[DFT-HSE06] (110)-oriented O4PtSn surface (#109), 9.3-Å-thick slab: computed bandgap energy = 1.91 eV
[DFT-HSE06] (100)-oriented Al5Pd2Zr surface (#139), 6.1-Å-thick slab: computed bandgap energy = 0.00 eV
[HSE06+D3(BJ)] Au2F8Sn (#2), 2D slab, 1L nanosheet: computed bandgap energy = 3.34 eV
[GW (G₀W₀@PBEsol)] NaIn2I3 (Immm): computed bandgap energy = 2.49 eV